Q: What does DFT (r2SCAN) give for neutral v_Pt in ZrPtGa2 (space group #62) (32-atom cell)?
A: The mean outward relaxation of the nearest neighbours around the defect is -0.063 Å and the largest displacement magnitude among host-lattice atoms is 0.366 Å.